Calculations on (cyclopentadienyl)tris(dimethylamido)zirconium adsorbed on a full inhibitor layer of (dimethylamino)trimethylsilane (bound by SiMe3(NMe2) + H* → SiC3H9* + C2H7N; 2.5 per nm²) on a-HfO2 with a surface OH coverage of 6.7 per nm² (supercell area 1.19 nm², p_gas = 10 Pa) with transition-state theory on HSE06-D3(BJ)//r²SCAN+rVV10 (remark: not checked against measurements; one patch of a glass that a learned potential made; with estimated vibrations) yield a log10 of the equilibrium fractional coverage by the intact molecule, ignoring reactions (250 °C) of -7.3. With transition-state theory on optB88-vdW//r²SCAN+rVV10, we obtain for the reaction C2H5S* + H2 → C2H6S + H* at a full inhibitor layer of diethyl sulfide (bound by Et2S → C2H5S* + C2H5*; 2.5 per nm²) on clean Ru(0001) (supercell area 1.57 nm², p_gas = 10 Pa) (remark: r2SCAN+rVV10 missed its lab check on layers' densities and losses; the reference surface relaxed to a lower form) a log10 of the reverse rate constant in s⁻¹ (250 °C) of 12.7, a Arrhenius activation energy of desorption of the gaseous product (250 °C) of 0.71 eV, a log10 of the rate constant of desorption of the gaseous product in s⁻¹ (250 °C) of 10.8 and a log10 of the reaction probability per collision (250 °C) of -12.9. Calculations on the reaction [C6H6N]* + Ru(chd)(CO)3 → [C6H6N]Ru(chd)(CO)2* + CO (Ru(chd)(CO)3 = tricarbonyl(1,3-cyclohexadiene)ruthenium) at a full inhibitor layer of aniline (bound by aniline → C6H6N* + ½ H2; 4.5 per nm²), less one molecule per cell, on bare TiN(100) (1.78 nm² cell) with rev-vdW-DF2//r²SCAN+rVV10 (remark: not checked against measurements) yield a reaction energy (from the separated reactants to the adsorbed products) of 1.02 eV. Calculations on the reaction [C2H3O2]* + RuCpEt(CO)2 → [C2H3O2]Ru(C5H5)Et(CO)* + CO (RuCpEt(CO)2 = dicarbonyl(cyclopentadienyl)(ethyl)ruthenium) at a full inhibitor layer of acetic acid (bound by AcOH + OH* → C2H3O2* + H2O; 3.4 per nm²), less one molecule per cell, on a-SiO2 with a surface OH coverage of 4.1 per nm² (supercell area 1.45 nm², p_gas = 10 Pa) with transition-state theory on r²SCAN+rVV10 (remark: not checked against measurements; an unconfirmed saddle; one patch of a glass that a learned potential made; the slab has a lower form; with estimated vibrations) yield a log10 of the prefactor of the reaction from the adsorbed state in s⁻¹ (250 °C) of 12.9 and a log10 of the rate constant of the reaction from the adsorbed state in s⁻¹ (250 °C) of -11.0.